DFT results

Within ωB97X-D3(BJ), the vapor-phase conversion of RhHCl₂ and SiH₄ into RhH₂Cl and SiH₃Cl by exchange of ligands is found to have an interatomic distance R(Rh-H) of the newly created bond in the first product of 1.50 Å, a Rh–H Mayer bond order in the first product (new bond) of 0.96, a net atomic charge of Rh in the first product by Hirshfeld partitioning of 0.34 e, an interatomic distance R(Si-Cl) of the newly created bond in the second product of 2.05 Å, a Mayer bond order of the new Si-Cl bond in the second product of 1.13 and a Hirshfeld charge of the silicon atom in the second product of 0.34 e.